Computed values

| compound | case | method | remark | result |
|---|---|---|---|---|
| incoming F atom adsorbed on Ir(211) with 11.0 O per nm² already on the surface | A = 1.09 nm² | rev-vdW-DF2 | the search may have missed a lower arrangement of the layer | minimum adsorbate–surface F–Ir distance 2.14 Å |
| F adatom on a bare IrO2(110) slab | at an adsorbate coverage of 0.83 per square nanometre | vdW-DF2 | the thin slab distorts | shortest F-Ir bond length between adsorbate and surface 1.95 Å |